At the PBEsol level, a (101)-oriented slab of Hg (about 12 Å thick, with Zn for the outermost Hg) shows a workfunction of 4.38 eV.